Simulation summary

Ba6N2AsP (space group Fm-3m) was studied in r2SCAN (remark: doubtful: the cell and its end members may not have kept one structure), where its ΔH_mix relative to Ba3NAs (Pm-3m) and Ba3NP (Pm-3m) equals 0.437 meV atom⁻¹.